Task: estimate the LDA result for tetragonal IrTi (+1.8% shear strain between [001] and [100]).
Answer: density of states within about 0.2 eV of the Fermi level 0.992 states/eV per atom, mean Fermi velocity 4.376 10⁵ m/s, energy relative to the unstrained cell 1.100 meV/atom and shear stress 1.422 GPa

Task: estimate the PET-OMAD-S (machine-learned potential) result for Sc4SbS2 (Cmcm) (-4.5% biaxial strain in the (001) plane).
Answer: volume 19 Å³ per atom

Task: estimate the r2SCAN result for trigonal Bi3Ga3Au4 (#156) (-1% biaxial strain in the (0001) plane).
Answer: density of states within about 0.2 eV of the Fermi level 0.410 states/eV per atom, energy relative to the unstrained cell 1.387 meV/atom and mean in-plane stress, positive in tension -0.917 GPa

Task: estimate the PBEsol result for monoclinic Cu2Cd4S5O (#12) (at 10 GPa).
Answer: volume 16 Å³ per atom

Task: estimate the optPBE-vdW result for Ba4Se3 (R-3m).
Answer: volume 42 Å³ per atom

Q: What does HSE06 give for chalcostibite copper antimony disulfide (-2.4% uniaxial strain along [010])?
A: The calculated band gap is 1.7 eV.
Experimentally, unstrained CuSbS2 (Pnma) has a band gap of 1.5 eV (approximate).

Q: What does PBEsol give for tetragonal ordered Cd0.8Zn0.2S (#119) (-0.8% biaxial strain in the (001) plane) (remark: doubtful)?
A: The extinction coefficient at 589 nm is 0.259.

Task: estimate the PBEsol result for orthorhombic ZnRh2Hf2 (#71) (on the lattice of Hf2Co2Zn).
Answer: reflectance at 589 nm 54.23 %, refractive index at 589 nm 2.469, extinction coefficient at 589 nm 3.089, refractive index at 193 nm 1.547 and extinction coefficient at 193 nm 2.085

Task: estimate the optPBE-vdW result for monoclinic Fe3MoB4 (#6).
Answer: density of states within about 0.4 eV of the Fermi level 0.707 states/eV per atom, spin polarisation near the Fermi level -41.30 % and largest spin moment on one atom 1.867 μB

Q: What does MACE-MPA-0 (machine-learned potential) give for Ti2MoPd (P4/mmm)?
A: The lowest optical phonon at the zone centre (negative if imaginary) is 123.6 cm⁻¹.

Task: estimate the AM05 result for orthorhombic NiTiSi2 (#47) (on the lattice of TiPtSi2).
Answer: density of states within about 0.2 eV of the Fermi level 0.539 states/eV per atom, mean Fermi velocity 4.009 10⁵ m/s and largest spin moment on one atom 0.000 μB

Q: What does HISS give for orthorhombic Mo2As2P (#38) (remark: doubtful: it includes the strain energy of another functional's geometry)?
A: The energy relative to the Imm2 order with 30% unlike pairs is -72.03 meV/atom.

Q: What does HSE06 give for rhombohedral FePbIn2Cl6 (#148) (-2.4% uniaxial strain along [11-20])?
A: The magnetic moment is 0.4 μB per atom.

Q: What does r2SCAN+rVV10 give for monoclinic ordered Zr0.5Ti0.5S0.5Se1.5 (#6)?
A: The lattice constant a is 6.060 Å, the lattice constant b is 3.642 Å, the lattice constant c is 6.313 Å, the density is 4.863 g/cm³, the mean distance to the nearest neighbour is 2.530 Å and the β of the conventional cell is 90.17 °.

Q: What does TASK give for tetragonal CuSrF4 (#140)?
A: The magnetic moment is 0.2 μB per atom.

Task: estimate the r2SCAN result for SrAu3Al2 (P6/mmm).
Answer: calculated band gap 0.0 eV